DFT results

* Fe7Co4Ni3 (space group Pm, #6): PBE magnetic moment 1.87 μB per atom